antipolar orthorhombic (Pbca) Hf0.5Zr0.5O2 with Y on 3.12% of the cation sites and Ta on 3.12% of the cation sites, stress-free, one quasi-random Hf15Zr15YTaO64 cell
functional: r²SCAN+rVV10
effective coordination number of Ta: 6.7
average bond length of Ta: 2.051 angstrom
effective coordination number of O: 3.4
average bond length of O: 2.138 angstrom

polar orthorhombic (Pca21) Hf₀.₅Zr₀.₅O₂ with Ta on 3.12% of the cation sites and N on 1.56% of the anion sites, stress-free, one quasi-random Zr16Hf15TaO63N cell
functional: r²SCAN+rVV10
effective coordination number of Ta: 6.5
average bond length of Ta: 2.058 angstrom
effective coordination number of Hf: 6.8
average bond length of Hf: 2.133 angstrom
effective coordination number of Zr: 6.7
average bond length of Zr: 2.146 angstrom

Hf₀.₅Zr₀.₅O₂ in the tetragonal P42/nmc phase with 12.5% aluminum and 12.5% tantalum substitution on the cation sublattice, stress-free, one quasi-random Hf12Zr12Al4Ta4O64 cell
functional: r²SCAN+rVV10
remark: the tetragonal cell is distorted, and is tetragonal only on average
effective coordination number of Ta: 5.9
average bond length of Ta: 2.011 angstrom
effective coordination number of O: 2.9
average bond length of O: 2.063 angstrom

Y- and Ta-codoped o-Hf₀.₅Zr₀.₅O₂ (Pca2₁), Y at 6.25% and Ta at 6.25% of the cation sublattice, (001) film at -2% biaxial strain, one quasi-random Hf14Zr14Y2Ta2O64 cell
functional: r²SCAN+rVV10
effective coordination number of Ta: 6.7
average bond length of Ta: 2.035 angstrom
effective coordination number of O: 3.4
average bond length of O: 2.119 angstrom

Hf₀.₅Zr₀.₅O₂ in the tetragonal P42/nmc phase with 6.25% aluminum and 6.25% tantalum substitution on the cation sublattice, clamped to the polar phase's (001) plane at -2% biaxial strain, in its own lowest orientation, one quasi-random Hf14Zr14Al2Ta2O64 cell
functional: r²SCAN+rVV10
remark: the tetragonal cell is distorted, and is tetragonal only on average
effective coordination number of Ta: 5.9
average bond length of Ta: 2.003 angstrom
effective coordination number of O: 3.0
average bond length of O: 2.084 angstrom

polar orthorhombic (Pca21) Hf0.5Zr0.5O2 with La on 6.25% of the cation sites and Ta on 6.25% of the cation sites, (001) film at -2% biaxial strain, one quasi-random Hf14Zr14La2Ta2O64 cell
functional: r²SCAN+rVV10
effective coordination number of Ta: 6.6
average bond length of Ta: 2.036 angstrom
effective coordination number of O: 3.3
average bond length of O: 2.122 angstrom

cation-anion co-doped m-HfO₂ (P21/c), Ta on 6.25% of cation sites, N on 3.12% of anion sites, stress-free, one quasi-random Hf30Ta2O62N2 cell
functional: r²SCAN+rVV10
effective coordination number of Ta: 6.4
average bond length of Ta: 2.056 angstrom
effective coordination number of Hf: 6.7
average bond length of Hf: 2.127 angstrom
effective coordination number of O: 3.4
average bond length of O: 2.123 angstrom

monoclinic (P21/c) Hf0.5Zr0.5O2 with Sc on 12.5% of the cation sites and Ta on 12.5% of the cation sites, stress-free, one quasi-random Hf12Zr12Sc4Ta4O64 cell
functional: r²SCAN+rVV10
effective coordination number of Ta: 6.6
average bond length of Ta: 2.041 angstrom
effective coordination number of O: 3.4
average bond length of O: 2.119 angstrom

monoclinic (P21/c) Hf0.5Zr0.5O2 with Sc on 6.25% of the cation sites and Ta on 6.25% of the cation sites, stress-free, one quasi-random Hf14Zr14Sc2Ta2O64 cell
functional: r²SCAN+rVV10
effective coordination number of Ta: 6.7
average bond length of Ta: 2.045 angstrom
effective coordination number of O: 3.4
average bond length of O: 2.127 angstrom

Lu- and Ta-codoped o-Hf₀.₅Zr₀.₅O₂ (Pca2₁), Lu at 12.5% and Ta at 12.5% of the cation sublattice, stress-free, one quasi-random Hf12Zr12Lu4Ta4O64 cell
functional: r²SCAN+rVV10
effective coordination number of Ta: 6.5
average bond length of Ta: 2.041 angstrom
effective coordination number of O: 3.3
average bond length of O: 2.129 angstrom

Hf₀.₅Zr₀.₅O₂ in the tetragonal P42/nmc phase with 6.25% gadolinium and 6.25% tantalum substitution on the cation sublattice, stress-free, one quasi-random Hf14Zr14Gd2Ta2O64 cell
functional: r²SCAN+rVV10
effective coordination number of Ta: 4.8
average bond length of Ta: 1.954 angstrom
effective coordination number of O: 3.2
average bond length of O: 2.138 angstrom

tantalum- and nitrogen-doped tetragonal ZrO₂ (space group P42/nmc) with Ta on 6.25% of the cation sites and N on 3.12% of the anion sites, stress-free, one quasi-random Zr30Ta2O62N2 cell
functional: r²SCAN+rVV10
effective coordination number of Ta: 4.5
average bond length of Ta: 1.952 angstrom
effective coordination number of Zr: 6.6
average bond length of Zr: 2.153 angstrom
effective coordination number of O: 3.2
average bond length of O: 2.141 angstrom

anatase-phase TiO₂ in which 4 Sc and 4 Ta replace Ti atoms in a cell of 8 formula units, lowest arrangement found, stress-free, space group P2/c
functional: r²SCAN+rVV10
remark: not checked against measurements
effective coordination number of Ta: 5.8
greatest distance of any Ta atom from its ideal site: 0.05 angstrom
greatest distance of any O atom from its ideal site: 0.09 angstrom